Computed values

Mg4Cd3O7 (R-3m), on the lattice of Mg4Zn3O7 by PBEsol -> calculated minimum direct band gap 1.212 eV